Computed values

Crystal  Case  Method  Remark  Result
clean MgO(100)  Cl atom (in Cl3Si; bonded to Si; Cl-Si 2.03 Å; one of 2 alike) of the adsorbed product of the step Si2Cl6 → SiCl3* + SiCl3* (SiCl3 = trichlorosilyl), at a coverage of 0.71/nm²  HSE06 ΔSCF on r²SCAN+rVV10 geometries  not checked against measurements; the product may have lower forms  Cl 2p3/2 binding energy shift relative to Cl bonded to Si in gas-phase Si2Cl6 -1.54 eV
monoclinic HfO2(001) hydroxylated to 7.6 bridged OH groups/nm²  Cl atom (bonded to Cl, and to Hf of the surface; accepting an H bond from O) of intact adsorbed Cl2, at a coverage of 0.95/nm²  HSE06 ΔSCF on r²SCAN+rVV10 geometries  not checked against measurements; less sure, as electrons probably drifted into a level that the hole pulls down  Cl 2p3/2 core-level shift with respect to Cl bound to another Cl in gaseous Cl2 -1.75 eV
hydroxylated β-Ga2O3(010) surface with 5.8 terminal and 5.8 bridging OH groups per nm²  Cl atom (in Cl3Ti; bonded to Ti; accepting an H bond from O) of the adsorbed product of the step O-H* + TiCl4 → O-TiCl3* + HCl, at a coverage of 0.73/nm²  PBEsol ΔSCF on r²SCAN+rVV10 geometries  not checked against measurements; the product may have lower forms  Cl 2p3/2 binding energy shift relative to Cl bonded to Ti in gas-phase TiCl4 -2.10 eV
α-cristobalite SiO2(101) surface with 4.9 single silanol groups per nm²  Cl atom (in C2H3Cl2HfO2; bonded to Hf; one of 2 alike) of the adsorbed product of the step O-HfCl3* + AcOH → O-HfCl2(OAc)* + HCl (earlier: HfCl4 binds at O-H and loses Cl as HCl), at a coverage of 0.61/nm²  PBEsol ΔSCF on r²SCAN+rVV10 geometries  not checked against measurements; the product may have lower forms  Cl 2p3/2 binding energy shift relative to Cl bonded to Hf in gas-phase HfCl4 -1.37 eV
hydroxylated bixbyite Y2O3(111), with 3.1 bridging OH per nm²  Cl atom (bonded to 2 Y of the surface) of reacted MoO2Cl2 (split into ClMoO2 (on O and Y) and Cl (on Y)), coverage 0.52 per nm²  HSE06 ΔSCF on r²SCAN+rVV10 geometries  not checked against measurements; other products may be lower  Cl 2p3/2 binding energy shift relative to Cl bonded to Mo in gas-phase MoO2Cl2 -4.79 eV
adsorbate-free Co (0001) facet  Cl atom (in Cl3Ti; bonded to Ti, and to Co of the surface; one of 3 alike) of the adsorbed product of the step TiCl4 → TiCl3* + Cl*, at a coverage of 1.19/nm²  r²SCAN ΔSCF on r²SCAN+rVV10 geometries  not checked against measurements; the product may have lower forms  BE(Cl 2p3/2) + Φ(adsorbate-free surface) − BE(Cl 2p3/2, Cl bonded to Ti in TiCl4 gas) -2.29 eV; Cl 2p3/2 BE shift, initial-state part (adsorbate-free surface WF added, reference: Cl bonded to Ti in gas-phase TiCl4) 0.11 eV; Cl 2p3/2 BE shift due to final-state effects, referenced to Cl bound to Ti in TiCl4 vapor (WF of the adsorbate-free surface added to the BE) -2.40 eV
adsorbate-free Pd (111) facet  Cl atom (bonded to 3 Pd of the surface) of reacted SiCl4 (split into Cl3Si (on Pd) and Cl (on Pd)), at a coverage of 0.95/nm²  r²SCAN ΔSCF on r²SCAN+rVV10 geometries  not checked against measurements; other products may be lower  BE(Cl 2p3/2) + Φ(adsorbate-free surface) − BE(Cl 2p3/2, Cl bonded to Si in SiCl4 gas) -3.44 eV; Cl 2p3/2 BE shift, initial-state part (adsorbate-free surface WF added, reference: Cl bonded to Si in gas-phase SiCl4) 0.22 eV; Cl 2p3/2 BE shift due to final-state effects, referenced to Cl bound to Si in SiCl4 vapor (WF of the adsorbate-free surface added to the BE) -3.66 eV
bare Rh(111)  Cl atom (bonded to W, and to Rh of the surface; one of 2 alike) of intact adsorbed WCl6, coverage 1.01 per nm²  RPBE ΔSCF on r²SCAN+rVV10 geometries  not checked against measurements; at best metastable, as a reacted form is lower  BE(Cl 2p3/2) + Φ(adsorbate-free surface) − BE(Cl 2p3/2, Cl bonded to W in WCl6 gas) -2.03 eV
bare cubic TaN(100), distorted  Cl atom (bonded to Si, and to Ta of the surface; one of 3 alike) of intact adsorbed SiHCl3, coverage 0.65 per nm²  RPBE ΔSCF on r²SCAN+rVV10 geometries  not checked against measurements; the thin slab distorts; the surface is metastable, as it has a lower form; partly dissociated, with a bond stretched by over 18%; the slab is probably too thin, so it may be 0.4 eV off; at best metastable, as a reacted form is lower  BE(Cl 2p3/2) + Φ(adsorbate-free surface) − BE(Cl 2p3/2, Cl bonded to Si in SiHCl3 gas) -3.99 eV
AlN(10-10) with 1 ML of NH2 on Al and 1 ML of H on N (1 ML = one per top-layer atom of that element)  Cl atom (bonded to Si; accepting 2 H bonds from N; one of 2 alike) of intact adsorbed SiCl4, at a coverage of 1.08/nm²  HSE06 ΔSCF on r²SCAN+rVV10 geometries  not checked against measurements  Cl 2p3/2 binding energy shift relative to Cl bonded to Si in gas-phase SiCl4 -4.31 eV